Calculated properties

crystal, symmetry, functional, density [g/cm3], formation energy with respect to competing phases [meV atom⁻¹]
Sm2Bi2Ti3O12, I4/mmm, HSE, 7.49, 40